Ni₃Zn₃Si [R-3m, #166] | HISS (remark: doubtful) | density of states within about 0.2 eV of the Fermi level: 0.302 states/eV per atom
LaZrCu2Sb2 [P-3m1], on the lattice of LaZrPd2Sb2 | AM05 | density of states within about 0.2 eV of the Fermi level: 0.494 states/eV per atom
HfNbPtS6 [P3m1] | PBEsol+SOC | density of states within about 0.2 eV of the Fermi level: 0.288 states/eV per atom
TiPtAu₂ [Cmcm, #63] | HSE06 | density of states within about 0.2 eV of the Fermi level: 0.432 states/eV per atom
V₃Al [Cmmm, #65] | PBEsol | density of states within about 0.2 eV of the Fermi level: 1.157 states/eV per atom | mean Fermi velocity: 2.843 10⁵ m/s | Drude plasma energy (mean over directions): 4.863 eV | resistivity times mean free path, ρλ (mean over directions): 7.442 10⁻¹⁶ Ω m²
VNi₂Si₂ [I4/mmm, #139] | r2SCAN+rVV10 | density of states within about 0.2 eV of the Fermi level: 0.305 states/eV per atom | spin polarisation near the Fermi level: -55.49 % | largest spin moment on one atom: 1.069 μB
ZrNiCuSi₂ [I-4m2, #119], ε_[100] = +1.2%, uniaxial | SOGGA | density of states within about 0.2 eV of the Fermi level: 0.275 states/eV per atom | energy relative to the unstrained cell: 1.105 meV/atom | uniaxial stress, positive in tension: 2.344 GPa
Ti₂AlAg [P4/mmm, #123] | r2SCAN (remark: doubtful: a missing or small moment may come from starting with too little spin, or none) | density of states within about 0.2 eV of the Fermi level: 1.184 states/eV per atom | mean Fermi velocity: 2.972 10⁵ m/s
SrLiZn [P4/nmm, #129] | r2SCAN | density of states within about 0.2 eV of the Fermi level: 0.773 states/eV per atom
InYO₂ [P6₃/mmc, #194], lattice fixed to that of InBiO₂ | PBEsol | density of states within about 0.2 eV of the Fermi level: 0.186 states/eV per atom
TaZr₃Mo₃Al [R3, #146] | r2SCAN | density of states within about 0.2 eV of the Fermi level: 0.926 states/eV per atom
In₂Te [Cmcm, #63] | PBEsol | density of states within about 0.2 eV of the Fermi level: 0.404 states/eV per atom
MnFeZn₄ [P4/mmm, #123], ε_[100] = -0.8%, uniaxial | PBEsol | density of states within about 0.2 eV of the Fermi level: 0.473 states/eV per atom | spin polarisation near the Fermi level: -14.50 % | largest spin moment on one atom: 2.662 μB | energy relative to the unstrained cell: 0.398 meV/atom | uniaxial stress, positive in tension: -1.249 GPa
LaYSeS [R3m, #160] | PBEsol | density of states within about 0.2 eV of the Fermi level: 0.459 states/eV per atom | mean Fermi velocity: 5.014 10⁵ m/s | shear modulus (Hill average): 40.74 GPa | Young's modulus (Hill average): 105.7 GPa | elastic constant C11: 137.2 GPa | elastic constant C12: 43.91 GPa
TaCoIr₂ [I-4m2, #119] | PBEsol | density of states within about 0.2 eV of the Fermi level: 0.905 states/eV per atom | mean Fermi velocity: 2.709 10⁵ m/s
MgTi5 [P-6m2], at 10 GPa | HSE06 | density of states within about 0.2 eV of the Fermi level: 0.490 states/eV per atom
MoSi2-type Au₂Al | mBEEF | density of states within about 0.2 eV of the Fermi level: 0.228 states/eV per atom | mean Fermi velocity: 11.98 10⁵ m/s
Cd₂HfZn₃ [P4/mmm, #123], lattice fixed to that of Mg₂HfZn₃ | HSE06 | density of states within about 0.2 eV of the Fermi level: 0.226 states/eV per atom
Sc₂NiGa [P4/mmm, #123] | LDA | density of states within about 0.2 eV of the Fermi level: 0.643 states/eV per atom | mean Fermi velocity: 3.510 10⁵ m/s
WFe₂Ni [P4/mmm, #123], under an applied pressure of 2.5 GPa | PBEsol+SOC | density of states within about 0.2 eV of the Fermi level: 0.716 states/eV per atom | largest spin moment on one atom: 1.121 μB | largest orbital moment on one atom, in size: 0.041 μB
SnGe₂Pb₂ [Imm2, #44] | PBEsol | density of states within about 0.2 eV of the Fermi level: 0.194 states/eV per atom
NbSiC₂ [R3m, #160] | LAK | density of states within about 0.2 eV of the Fermi level: 0.438 states/eV per atom | mean Fermi velocity: 3.381 10⁵ m/s
TiSSe [P2₁/m, #11] | LDA | density of states within about 0.2 eV of the Fermi level: 0.242 states/eV per atom
platinum digermanide [Pnnm, #58], ε_[001] = +3.6%, uniaxial | LDA | density of states within about 0.2 eV of the Fermi level: 0.437 states/eV per atom